Calculated properties

formula	symmetry	system	method	remark	surface energy [J/m2]
(1 1 0) Ta₅W₄ surface	I4/mmm, No. 139	-	r2SCAN+rVV10	-	3.25
(1 1 0) RhGe₃₂Si₃₁ surface	P-43m, No. 215	-	r2SCAN meta-GGA	-	1.37
Ir3AsSe7	R3	(10-11) surface	r2SCAN+rVV10	may be polar	1.21
(1 1 -1) Cu₂In₂SeS₃ surface	C2, No. 5	-	r2SCAN+rVV10	-	0.63
(1 0 0) La₃Co₄Si₄ surface	Immm, No. 71	-	r2SCAN meta-GGA	-	1.33
(1 1 -1) Zn₁₈IrW₁₇N₃₆ surface	P1, No. 1	-	r2SCAN meta-GGA	-	1.84
(2 0 -1) Zn₁₅TcO₁₆ surface	Cm, No. 8	-	r2SCAN meta-GGA	-	1.15
(1 0 3) TiSnS₃ surface	Pnma, No. 62	-	r2SCAN+rVV10	-	0.34
Ag2CdGeTeSe3	Cm	(111) surface	r2SCAN+rVV10	-	0.42
(20-21) Zr₃AsTe₃ surface	P6₃/m, No. 176	-	r2SCAN meta-GGA	-	0.75
(1 0 0) Zr₃SnMo₈O₃₂ surface	C2, No. 5	-	r2SCAN meta-GGA	-	0.55
(1 1 -1) Ba₂SnSb₃ surface	Pm, No. 6	-	r2SCAN+rVV10	-	0.50
(0 1 2) KMo₂SbO₈ surface	P-1, No. 2	-	r2SCAN meta-GGA	-	0.26
(3 1 0) CuAl2-type Fe₂B surface	-	-	r2SCAN meta-GGA	-	2.98
(10-10) HfMoP surface	P-62m, No. 189	-	r2SCAN meta-GGA	-	2.38
(0 0 1) Hf₂Ag surface	I4/mmm, No. 139	-	r2SCAN meta-GGA	-	1.46
(1 1 0) Gd₂Pd₂Cd surface	P4/mbm, No. 127	-	r2SCAN meta-GGA	-	1.26
Fe13Co3	P4/mmm	(001) surface	r2SCAN meta-GGA	-	2.64
Ga4SnSb2Te	I-4	(102) surface	r2SCAN+rVV10	-	0.66
(1 1 0) tetragonal spinel Zn₂GeO₄ surface	-	-	r2SCAN meta-GGA	-	1.19
(1 1 0) HgCd₃Se₄ surface	Pmn2₁, No. 31	-	r2SCAN+rVV10	-	0.38
(1 0 1) Li₂Cd₂O₃ surface	C2/m, No. 12	-	r2SCAN meta-GGA	-	0.59
(1 0 0) Cu3Au-type Ag₃Au surface	-	-	r2SCAN meta-GGA	-	1.03
vysotskite (PdS)	-	(1 0 1) surface	r2SCAN+rVV10	-	1.18